When Eu1 Ga1 Ni2 Si1 in I4mm is calculated with PET-OMat-S (machine-learned potential), the formation energy is -0.58 eV/atom.
We ran SevenNet-0 (machine-learned potential) on Sn2ZnO3 in Cmm2 (remark: doubtful: it relaxed to a cell whose proportions differ from the given one's by over 8%) and found that its formation energy is -1.25 eV/atom.
We ran r²SCAN on Mo1 N2 Ti1 in P3m1 (remark: doubtful: it includes the strain energy of another functional's geometry) and found that its formation energy is -0.94 eV/atom.
When Ge2 Hg3 K2 S8 in C2 is calculated with rev-vdW-DF2 (remark: doubtful: it includes the strain energy of another functional's geometry), the formation energy is -0.62 eV/atom.
When Bi1 Cr6 Ga1 in P-6m2 is calculated with LDA (remark: doubtful), the formation energy is 0.37 eV/atom.
We ran PBE on NiSi2 in Fm-3m and found that its formation energy is -0.34 eV/atom. As measured, it has a formation enthalpy of -86.5 kJ/mol, or -0.299 eV/atom (298 K).
When SnZnO2 in P4mm is calculated with LDA (remark: doubtful: it includes the strain energy of another functional's geometry), the formation energy is -1.37 eV/atom.
We ran PET-OMat-S (machine-learned potential) on Mg1 Sc4 Se8 Zn1 in F-43m and found that its formation energy is -1.49 eV/atom.
When Cd1 Cu1 O2 in P-4m2 is calculated with PBE (remark: doubtful: it includes the strain energy of another functional's geometry), the formation energy is -0.68 eV/atom.
When ordered In₀.₅Al₀.₅N in R-3m is calculated with PBEsol, the formation energy is -0.46 eV/atom.
When ordered CdS₀.₅Te₀.₅ in P3m1 is calculated with PBEsol, the formation energy is -0.45 eV/atom.
When C3 Nb2 Zr1 in P-3m1 is calculated with SevenNet-0 (machine-learned potential), the formation energy is -0.66 eV/atom.
We ran LAK on zirconium nitride in F-43m (remark: doubtful: it includes the strain energy of another functional's geometry) and found that its formation energy is -1.54 eV/atom. In experiments on ZrN (cubic, Fm-3m), the formation enthalpy is -368.2 kJ/mol, or -1.908 eV/atom (298 K).
When ordered Si₁.₅Ge₀.₅C in Cmc2₁ is calculated with r²SCAN (remark: doubtful: it includes the strain energy of another functional's geometry), the formation energy is 0.13 eV/atom.
When Cu2 Hf1 Se4 Zn1 in I-42m is calculated with r²SCAN, the formation energy is -0.76 eV/atom.
When O6 Ti2 Zr1 in C2 is calculated with PBE, the formation energy is -3.05 eV/atom.